DFT results

Fe1 I2, free-standing 2D crystal, biaxial in-plane strain ε = +0.5%; PBE (remark: not the ground state); DOS within ~0.2 eV of E_F 1.111 states/eV per atom; spin polarization near E_F -99.98 %; highest spin moment of any atom 3.459 μB; energy relative to the unstrained structure 0.515 meV per atom; avg. in-plane σ_2D (tension > 0) 0.210 N/m
Ge1 Ni6 Si2 in P6̄; r²SCAN; DOS within ~0.2 eV of E_F 0.289 states/eV per atom